Simulation summary

We ran optB88-vdW//r²SCAN+rVV10 on the reaction Hf(NO3)4 → Hf(NO3)3* + NO3* at a full inhibitor layer of aniline (bound by aniline + OH* → C6H6N* + H2O; 4.2 per nm²), less one molecule per cell, on non-crystalline HfO2 with 6.7 surface OH groups per square nanometer (slab cell with a surface area of 1.19 nm²) (remark: not checked against measurements; one patch of a glass that a learned potential made) and found that its reaction energy before product desorption, relative to the separated reactants is -0.72 eV.
We ran rev-vdW-DF2//r²SCAN+rVV10 on the reaction [C5H14NSi]* + CoCp2 → C5H5* + [C5H14NSi]Co(C5H5)* (CoCp2 = bis(cyclopentadienyl)cobalt) at a full inhibitor layer of (dimethylamino)trimethylsilane (bound by SiMe3(NMe2) → SiC5H14N* + ½ H2; 1.9 per nm²) on clean Ru(0001) (slab cell with a surface area of 1.57 nm²) (remark: not checked against measurements; from a constrained structure, not a true saddle; its electronic state is in doubt) and found that its transition-state level, with the zero of energy at the separated reactants is 3.63 eV and its surface reaction barrier starting from the adsorbed state is 4.20 eV.
When the reaction RuCpEt(CO)2 → Ru(C5H5)Et(CO)* + CO (RuCpEt(CO)2 = dicarbonyl(cyclopentadienyl)(ethyl)ruthenium) at a full inhibitor layer of bis(dimethylamino)dimethylsilane (bound by SiMe2(NMe2)2 + H* → SiC4H12N* + C2H7N; 2.1 per nm²) on amorphous SiO2 with 4.1 OH per nm² (1.45 nm² cell, gas at 10 Pa) is calculated with transition-state theory on r²SCAN+rVV10 (remark: not checked against measurements; from a constrained structure, not a true saddle; one patch of a glass that a learned potential made; the slab has a lower form; with estimated vibrations), the log10 of the attempt frequency for reaction from the adsorbed state in s⁻¹ at 250 °C is 13.1 and the log10(k/s⁻¹) from the adsorbed state at 250 °C is -13.7.
When the reaction SiH2(NEt2)2 → C8H21N2Si* + H* (by C-H scission; SiH2(NEt2)2 = bis(diethylamino)silane) at a full inhibitor layer of aniline (bound by aniline → C6H6N* + ½ H2; 5.4 per nm²) on clean Cu(111) (slab cell with a surface area of 1.48 nm²) is calculated with rev-vdW-DF2//r²SCAN+rVV10 (remark: not checked against measurements; a surface atom is drawn up, over an unknown barrier; from a constrained structure, not a true saddle), the transition-state level, with the zero of energy at the separated reactants is 2.21 eV, the surface reaction barrier starting from the adsorbed state is 2.71 eV and the change in transition-state energy on inhibition, inhibited minus uninhibited, most favourable site on each surface is 2.42 eV.
We ran r²SCAN+rVV10 on HfCl4 adsorbed on a full inhibitor layer of phenylphosphonic acid (bound by PhPO3H2 → PC6H6O3* + ½ H2; 2.0 per nm²) on clean W(110) (slab cell with a surface area of 1.48 nm²) and found that its closest Cl···H contact, Cl of the molecule to H of an inhibitor is 2.50 Å, its closest Hf···O contact, Hf of the molecule to O of an inhibitor is 2.25 Å, its z-position of the precursor Hf relative to the top heavy atom of the undisturbed layer is 0.5 Å and its total Bader charge of the adsorbed molecule is -0.09 e.
When (ethylcyclopentadienyl)(pyrrolyl)ruthenium adsorbed on a full inhibitor layer of acetylacetone (enol) (bound by Hacac → C5H7O2* + ½ H2; 3.4 per nm²), less one molecule per cell, on clean (100) surface of TiN (surface cell area 1.78 nm², p = 10 Pa) is calculated with transition-state theory on optB88-vdW//r²SCAN+rVV10 (remark: not checked against measurements; with estimated vibrations), the log10 θ_mol,eq (fractional, non-reactive) at 250 °C is -6.8.
When the reaction Ru(tmm)(CO)3 → Ru(tmm)(CO)2* + CO (Ru(tmm)(CO)3 = tricarbonyl(trimethylenemethane)ruthenium) at a full inhibitor layer of butylphosphonic acid (bound by BuPO3H2 → PC4H10O3* + H*; 2.8 per nm²), less one molecule per cell, on wurtzite-type CoO(0001) surface with a bridging OH coverage of 5.7 nm⁻² (model of the native oxide of Co) (slab cell with a surface area of 1.40 nm²) is calculated with r²SCAN+rVV10 (remark: not checked against measurements; an unconfirmed saddle), the transition-state level, with the zero of energy at the separated reactants is 0.78 eV, the surface reaction barrier starting from the adsorbed state is 1.75 eV and the change in transition-state energy on inhibition, inhibited minus uninhibited, most favourable site on each surface is 0.09 eV.
When bis(cyclopentadienyl)ruthenium adsorbed on amorphous Si3N4 with 4.3 F and 4.3 NH per nm² (1.16 nm² cell, gas at 10 Pa) is calculated with transition-state theory on ωB97M-V//r²SCAN+rVV10 (remark: not checked against measurements; one patch of a glass that a learned potential made; the slab has a lower form), the log10 θ_mol,eq (fractional, non-reactive) at 250 °C is -6.2.
We ran HSE06-D3(BJ)//r²SCAN+rVV10 on the reaction [C2H5O]* + MoCl5 → Cl* + [C2H5O]MoCl4 at a full inhibitor layer of ethanol (bound by EtOH + OH* → C2H5O* + H2O; 4.5 per nm²) on hydroxylated (-111) surface of monoclinic ZrO2, with 4.5 bridging OH groups per nm² (slab cell with a surface area of 1.33 nm²) (remark: not checked against measurements; from a constrained structure, not a true saddle; the top may be a constrained point on the way into the layer) and found that its transition-state level, with the zero of energy at the separated reactants is -0.67 eV.
When bis(ethylcyclopentadienyl)ruthenium adsorbed on a full inhibitor layer of acetylacetone (enol) (bound by Hacac + OH* → C5H7O2* + H2O; 2.5 per nm²), less one molecule per cell, on disordered RuO2 layer on Ru(0001), with 3.8 OH per nm² (a model of ruthenium's native oxide) (1.57 nm² cell) is calculated with optB88-vdW//r²SCAN+rVV10 (remark: not checked against measurements; its electronic state is in doubt; one patch of a glass that a learned potential made), the molecular adsorption energy (negative if bound) is -1.54 eV.
We ran r²SCAN+rVV10 on the reaction [C8H17O3P]H* + MoCl5 → [C8H17O3P]MoCl4* + HCl at a full inhibitor layer of octylphosphonic acid (bound by OctPO3H2 → OctPO3H2*; 4.5 per nm²), less one molecule per cell, on non-crystalline Al2O3 with 7.2 surface OH groups per square nanometer (slab cell with a surface area of 1.11 nm²) (remark: not checked against measurements; from a constrained structure, not a true saddle; one patch of a glass that a learned potential made; the products lie above the transition state; the reference layer relaxed to a lower form; the slab has a lower form) and found that its transition-state level, with the zero of energy at the separated reactants is -0.73 eV.